Calculations on CoBiO3 in R3c, no. 161 with r2SCAN yield a net spin moment of 0.00 μB/atom.